Calculations on monoclinic AuCsClF2 (C2/m) with r²SCAN yield a mean electronic relative permittivity of 2.512 and a long-wavelength refractive index (mean over directions) of 1.585.